BN (space group P-6m2), two-dimensional (2D) nanosheet, 2 layers / SCAN (remark: doubtful) / ionization potential: 6.11 eV